excess oxygen atom in a-Mo36Si18N46, in one cell, at the most stable site, with nearby atoms Si 1.65, Mo 2.03, Mo 2.08 Å away
functional: r2SCAN meta-GGA
remark: a learned potential made the glass
lowest of the three O vibrational frequencies with host atoms fixed: 369 cm⁻¹
O vibrational frequency (host atoms fixed, middle of three modes): 482 cm⁻¹
frequency of the highest of three localized O vibrations with the host held fixed: 782 cm⁻¹

interstitially dissolved O in the subsurface region of RuAl(110) terminated by Al and Ru, 10.5 O/nm² adlayer (8 per cell), weakest-bound atom placed in its most stable position at most 2.15 Å beneath the surface, all others adsorbed
functional: rev-vdW-DF2
lowest of the three vibrational frequencies of O (host atoms fixed): 359 cm⁻¹
middle of the three vibrational frequencies of O (host atoms fixed): 429 cm⁻¹
frequency ν of the stiffest of the three localized O modes with the host held fixed: 468 cm⁻¹